{"formula": "KLiMn2Si4O12", "sg": "C2/m", "xc": "r²SCAN+U", "density [g/cm³]": 3.24, "energy above competing phases [meV/atom]": -24, "lab value": "density = 3.25 g/cm³ (norrishite 1M, single crystal, measured specific gravity)"}
{"formula": "tetragonal Mn3P2", "sg": "P4_2/mcm", "xc": "r²SCAN+rVV10", "computed band gap [eV]": 0.44}
{"formula": "tetragonal Na2Ti2As2O", "sg": "I4/mmm", "xc": "r²SCAN", "volume [Å³/atom]": 18.0}
{"formula": "triclinic MnSbF8", "sg": "P-1", "xc": "r²SCAN", "density [g/cm³]": 4.06, "energy above competing phases [meV/atom]": 30, "cohesive energy [eV/atom]": 3.83}